{"compound": "amorphous Si2N2O network", "system": "reaction Si-O + CH3OH → Si-OCH3 + H-O of one molecule with one Si-O bond, one typical bond, r = 1.61 Å, θ(Si–O–Si) = 114°, nearest neighbors of attacked Si: 3 O and 1 N, of leaving O: 2 Si", "method": "PBE0-D3(BJ) on r2SCAN+rVV10 geometries", "remark": "barely checked against measurements; a learned potential made the glass; probably about 0.2 eV too low, to judge by coupled cluster on molecules; the attacked bond doesn't fully break", "transition-state energy (relative to the free gas and the empty glass) [eV]": 3.36, "activation barrier (from the molecule's lowest state beside the bond) [eV]": 2.07}
{"compound": "monoclinic HfO2(001) after amination, with bridge-bonded NH2 at 3.8 nm⁻² and bridge-bonded OH at 3.8 nm⁻²", "system": "Cl atom (bonded to Hf of the surface; accepting an H bond from N) of reacted Cl2 (split into Cl (on Hf) and Cl (on N)), adsorption density 0.95 nm⁻²", "method": "r2SCAN ΔSCF on r2SCAN+rVV10 geometries", "remark": "not checked against measurements; the surface is metastable, as it has a lower form; other products may be lower", "core-level Cl 2p3/2 binding-energy shift (relative to Cl bonded to Cl in gaseous Cl2) [eV]": -5.76, "initial-state part of the Cl 2p3/2 shift (relative to Cl bonded to Cl in gaseous Cl2) [eV]": -3.80, "final-state (screening) part of the Cl 2p3/2 shift (relative to Cl bonded to Cl in gaseous Cl2) [eV]": -1.96}
{"compound": "dissociation of adsorbed SiH2I2 into adsorbed SiHI2 and H on the I-covered, Si-terminated NbSi2(10-12) surface (5.2 I nm⁻²)", "system": "in-plane cell area 1.53 nm²", "method": "rev-vdW-DF2", "remark": "this method missed its lab check on clean surfaces' barriers; the surface itself rearranges", "activation barrier from the adsorbed reactant [eV]": 0.69, "reverse activation barrier from the separately adsorbed products [eV]": 0.86}
{"compound": "the aqueous cleavage of the Si-As bond of SiH2(OH)-AsH2 (a cluster model of arsenic-doped silicon) by acid hydrolysis with H3O⁺", "system": "3 further explicit waters, etchant at 1 mol/L, associative path", "method": "DLPNO-CCSD(T)/CBS//B3LYP-D4 plus ωB97M-V/SMD solvation", "remark": "this method missed its lab check; the change with temperature is unreliable; probably too high, as the hydronium must stay beside the bond", "log10 of the Eyring rate per bond in s⁻¹ (80 °C, 1 mol/L of etchant)": -2.5, "log10 of the Eyring rate per bond in s⁻¹ (160 °C, 1 mol/L of etchant)": -1.5}
{"compound": "amorphous form of Ga2O3", "system": "O atom (bonded to 2 Ga; to 3 Ga without the defect; 2.72 Å from the defect) at an O vacancy (charge 0; the missing O was bonded to 3 Ga; nearest metals Ga at 1.4 Å, Ga at 1.5 Å, Ga at 2.3 Å, Ga at 3.3 Å and Ga at 3.3 Å)", "method": "DFT-r2SCAN", "remark": "such values missed their lab check; a learned potential made the glass", "quadrupole coupling C_Q of ¹⁷O [MHz]": 4.19, "field-gradient asymmetry η": 0.59}
{"compound": "tetragonal germanium(IV) oxide", "system": "interstitial Au diffusion, path: the lowest for long-range travel along one line, charge +1", "method": "DFT-HSE06", "remark": "not checked against measurements", "migration barrier [eV]": 0.40, "migration volume (positive if pressure raises the barrier) [Å³]": -2.0, "slope of the migration barrier with tensile biaxial strain in the (001) plane [meV/%]": -32, "slope of the migration barrier with tensile strain under uniaxial stress along [100] (minimum over orientations) [meV/%]": -21, "slope of the migration barrier with tensile strain under uniaxial stress along [100] (maximum over orientations) [meV/%]": 4}
{"compound": "elementary step Ti(CH3)Cl3* + * → TiCl3* + CH3* on Al-terminated Al3Ti(110)", "method": "harmonic transition-state theory on optB88-vdW//rev-vdW-DF2", "remark": "the same calculation in rev-vdW-DF2 missed its lab check on barriers; the program warned about an electronic state", "log10 of the forward rate constant in s⁻¹ (200 °C)": 7.5, "log10 of the forward rate constant in s⁻¹ (300 °C)": 8.6, "log10 of the forward rate constant in s⁻¹ (400 °C)": 9.5, "log10 of the backward rate constant in s⁻¹ (300 °C, per site at unit coverages)": 9.6, "log10 of the reaction probability per collision from the gas (300 °C)": 0.0}
{"compound": "aqueous-phase oxidation of GeH2(OH)-SGeH3 (a model cluster for GeS2) with H2O2 at the Ge-S bond", "system": "with 3 extra water molecules treated explicitly, 1 mol L⁻¹ etchant, oxidation via a multistep mechanism", "method": "ωB97M-V/SMD//B3LYP-D4", "remark": "this method missed its lab check", "Gibbs energy of the first intermediate relative to the separated reactants (with the bond whole after the oxidant has split, 25 °C) [kJ/mol]": -50.7, "Gibbs energy of the second transition state relative to the separated reactants (2 H transfers, 25 °C) [kJ/mol]": -45.1}
{"compound": "monoclinic HfO2(010) between TiN(001) electrodes with 7.5 more O per nm²", "system": "Ti atom (bonded to 5 N at 2.02 to 2.17 Å and 1 O at 2.15 Å; bonded to the added O; 4.4 Å into the electrode from the electrode's other outer plane) at O on N's site (4.4 Å into the electrode from the electrode's outer plane) in a stack", "method": "PBEsol ΔSCF on r2SCAN geometries", "remark": "atoms' shifts narrowly missed their lab check; one small model of the interface", "core-level Ti 2p3/2 binding energy (from the Fermi level, calibrated to one measured line) [eV]": 455.72, "core-level Ti 2p binding-energy shift (relative to the mean line inside the electrode without the defect) [eV]": 0.14, "initial-state part of the Ti 2p shift (relative to the mean line inside the electrode without the defect) [eV]": 0.19, "final-state (screening) part of the Ti 2p shift (relative to the mean line inside the electrode without the defect) [eV]": -0.05}
{"compound": "hydroxylated (0001) surface of α-Al2O3 with a bridging OH density of 15.3 nm⁻²", "system": "O atom (in C4H10AlO4; bonded to O and C) of the adsorbed product of the step O-AlMe(OiPr)* + O3 → O-AlMe(OCMe2-OOOH)* (earlier: AlMe2(OiPr) monomer binds at O-H and loses Me as CH4), adsorption density 0.73 nm⁻²", "method": "r2SCAN on r2SCAN+rVV10 geometries", "remark": "the product may have lower forms", "Bader charge of O (ground state) [e]": -0.53}
{"compound": "amorphous In-Ga-Zn-O (In:Ga:Zn = 2:1:1)", "system": "O atom (bonded to 1 In, 1 Ga and 1 Zn; 3.53 Å from the defect) at an O vacancy with one H 3.7 Å away (charge -1; as H on metal; the missing O was bonded to 1 In, 1 Ga and 1 Zn; the metals nearest to the vacant site are In at 2.2 Å, In at 2.6 Å, Ga at 3.3 Å, Zn at 3.6 Å and Ga at 3.8 Å)", "method": "DFT-r2SCAN", "remark": "such values missed their lab check; a learned potential made the glass; it may ionize in a larger cell; metals trap two of the electrons, and in HSE06 such forms are almost never as stable as charge +1; includes a lasting rearrangement of the glass", "quadrupole coupling C_Q of ¹⁷O [MHz]": 4.28, "field-gradient asymmetry η": 0.57}
{"compound": "H-containing amorphous SiOCN (11 at.% H, simulated as Si40O40N18C10H14)", "system": "reaction Si-C + HBr → Si-Br + H-C of one molecule with one Si-C bond, attack on Si bonded to 1 O and 3 C, cleaving one typical 1.84 Å bond to C that carries 2 H and 2 Si, at 105°, 109° and 114° to that bond", "method": "transition-state theory on r2SCAN+rVV10", "remark": "not checked against measurements; the glass is a bond-switching model; the highest of 2 saddles; a higher saddle may lie on the way; no tunnelling or back reaction", "log10 of the prefactor in s⁻¹ (including the zero-point term, 900 °C)": 11.5}
{"compound": "anatase TiO2", "space_group": "I41/amd", "system": "N on O's site, net spin 2 μB at charge +3 and 1 μB at charge +2, in a metastable form at charge +2", "method": "HISS", "remark": "one charge is never the lowest (negative U); such barriers missed their lab check, and real ones can be far lower", "Marcus capture barrier (electron capture at charge +3) [eV]": 0.01}
{"compound": "α-cristobalite SiO2(101) with 4.9 single silanols per nm²", "system": "reaction O-H* + GeF4 → O-GeF3* + HF (first ligand exchange), 1.63 nm² cell", "method": "HSE06-D3(BJ)//r2SCAN+rVV10", "remark": "not checked against measurements", "adsorption energy before reaction (negative if bound) [eV]": -0.53, "reaction energy (from the separated reactants to the separated products) [eV]": -0.23}
{"compound": "4H-SiC (P63mc) with Mn on 6.25% of the Si sites (3.0×10²¹ cm⁻³)", "system": "periodic array of neutral dopants, site beside 4 C (quasi-cubic), at the undoped r2SCAN lattice, site symmetry 3m, no spin-orbit coupling", "method": "LAK on r2SCAN geometries", "remark": "not checked against measurements; another form is close in energy, and other methods may prefer it; one dopant per cell can't show mixed charge states", "number of free carriers per dopant in the host's bands": 0.00}
{"compound": "vacancy-compensated layered hexagonal AlN (buckling fixed at zero, 12.5 cation% Mg, 4.17% of N sites vacant)", "system": "zero external stress, random alloy modelled by one Al42Mg6N46 SQS", "method": "DFT-r2SCAN", "remark": "not checked against measurements", "energy relative to the wurtzite phase [meV per formula unit]": 140.3}
{"compound": "the gas-phase abstraction Ta(CH3O)5 + F → Ta(CH3O)4(HCHO) + HF", "method": "transition-state theory with Eckart tunneling on PW6B95-D3(BJ)//ωB97X-D3(BJ)", "remark": "not checked against measurements; in ωB97M-V at 300 °C it's limited by collisions, so only an upper bound; overstated, as the saddle lies below the reactants", "log10 of the rate constant in cm³ molecule⁻¹ s⁻¹ (100 °C, high-pressure limit)": -9.3, "log10 of the rate constant in cm³ molecule⁻¹ s⁻¹ (200 °C, high-pressure limit)": -9.2, "log10 of the rate constant in cm³ molecule⁻¹ s⁻¹ (300 °C, high-pressure limit)": -9.2, "log10 of the rate constant in cm³ molecule⁻¹ s⁻¹ (400 °C, high-pressure limit)": -9.2}
{"compound": "reaction Al(Me-amd)(CH3)2* → Al(Me-amd)(CH3)* + CH3* on Al-terminated Ni2Al3(10-11)", "system": "Me-amd: N,N'-dimethylacetamidinate", "method": "harmonic transition-state theory on RPBE//rev-vdW-DF2", "log10 of the forward rate constant in s⁻¹ (200 °C)": 7.6, "log10 of the forward rate constant in s⁻¹ (300 °C)": 8.5, "log10 of the forward rate constant in s⁻¹ (400 °C)": 9.1, "log10 of the backward rate constant in s⁻¹ (300 °C, per site at unit coverages)": 0.5, "log10 of the reaction probability per collision from the gas (300 °C)": -8.8}
{"compound": "breaking of the Sc-O bond in a cluster model of Sc2O3, Sc(OH)2(H2O)-OSc(OH)2(H2O), on reaction with H3PO4 in the aqueous phase", "system": "3 additional explicit water molecules, 1 M etchant, pathway in which the metal first binds the incoming group", "method": "LC-ωPBE-D3(BJ)/SMD//B3LYP-D4", "remark": "this method missed its lab check; the metal has fewer neighbors than in many solids, so may react far more easily than its film; the metal may hold too few waters; ωB97M-V's barriers on metals are below measured ones; forms with a further bridge, which can be much lower, were left out", "Gibbs energy barrier at 25 °C (largest rise from the reactants or any minimum reached first, even off the path) [kJ/mol]": 47.0, "log10 of the Eyring rate per bond in s⁻¹ (25 °C, 1 mol/L of etchant)": 4.6}
{"compound": "hafnon (hafnium(IV) silicate)", "system": "Ni dopant on a Hf site (Ni_Hf), charge -1, spin 3/2, about Cs symmetry, nucleus: Ni with 6 O at 1.99 to 2.13 Å, part of the defect and with the most spin", "method": "DFT-HSE06", "net spin on the atom (in its Voronoi cell) [electrons]": 2.187, "net s spin on the atom (in its PAW sphere) [electrons]": 0.001, "net p spin on the atom (in its PAW sphere) [electrons]": -0.004, "net d spin on the atom (in its PAW sphere) [electrons]": 2.168}
{"compound": "amorphous Ga-Zn oxide (Ga:Zn = 1:1)", "system": "Ga atom (bonded to 6 O; 3.93 Å from the defect) at an O vacancy with one H 2.5 Å away (charge -1; as H on metal; the missing O was bonded to 1 Ga and 2 Zn; the metals nearest to the vacant site are Ga at 1.6 Å, Zn at 1.7 Å, Zn at 2.2 Å, Ga at 2.9 Å and Ga at 3.3 Å)", "method": "LAK on r2SCAN geometries", "remark": "such values missed their lab check; a learned potential made the glass; metals trap two of the electrons", "quadrupole coupling C_Q of ⁷¹Ga [MHz]": 14.5}
{"compound": "WF6 on the hydroxylated MgO(111) surface (bridging OH, 13.1 per nm²)", "system": "undissociated, 1.09 molecules/nm²", "method": "r2SCAN+rVV10", "remark": "at best metastable, as a reacted form is lower in r2SCAN+rVV10; a bond of the surface opens", "deformation energy of the surface [eV]": 3.96, "deformation energy of the adsorbate [eV]": 3.91, "interaction energy of the deformed adsorbate and surface [eV]": -9.76, "nonlocal dispersion term of the adsorption energy [eV]": -0.41}
{"compound": "OH-terminated 4H-SiC(0001) (one OH per surface Si atom)", "system": "C atom (bonded to 3 H and C; one of 2 alike) of intact adsorbed AlMe2(OiPr), adsorption density 1.02 nm⁻²", "method": "HSE06 ΔSCF on r2SCAN+rVV10 geometries", "remark": "its lab check passed, but had no case like this; an idealized termination", "core-level C 1s binding energy (from the vacuum level of the adsorbate-free surface, calibrated to one measured line) [eV]": 289.47, "core-level C 1s binding-energy shift (relative to the substrate's own line) [eV]": 1.62}
{"compound": "substrate-free ZrO2 film with a thickness of 8 cation layers, cut parallel to the (011) plane of the polar Pca21 crystal", "system": "polar axis [001], HCl-covered surfaces (3 HCl/38 Å² each)", "method": "one-shot HSE06 on r2SCAN+rVV10 orbitals and geometries", "remark": "not checked against measurements; it may have no barrier to the lower form; sensitive to the arrangement of H; only metastable; the k-mesh can miss a band edge", "electron affinity (polarization's negative face) [eV]": 4.10}